crystal  space group  case  functional  remark  result
ordered Li2VMo0.5W0.5O4  P-1  -  LDA+U  -  density of states within about 0.4 eV of the Fermi energy 0.362 states/eV per atom
monoclinic WP2  -  (100) surface plane, 3.7 Å film  r2SCAN  doubtful  density of states within about 0.2 eV of the Fermi energy 0.381 states/eV per atom
Ca2Pd3Ge  R-3m  Zr substituting for Ca, 12.5% Zr  r2SCAN  -  density of states within about 0.4 eV of the Fermi energy 0.448 states/eV per atom
cubic Y2O3  Ia-3  neutral Y vacancy defect (site 2 of 2), 40-atom cell, O-rich  PBE  -  formation energy E_f 4.5 eV
Cu3Al  Pmmn  (100) surface, 8.5 Å film  PBEsol+D3(BJ)  -  calculated band gap 0.0 eV
PbSnSe2Te  R3m  -  r2SCAN+rVV10  -  calculated band gap 0.0 eV
Ni2B  I4/mcm  neutral Ni vacancy defect, 24-atom cell, B-rich  PBE  -  formation energy E_f 1.1 eV
Al6As3SbP2  Cm  (010) surface, 12.1 Å film  PBEsol  -  calculated band gap 0.6 eV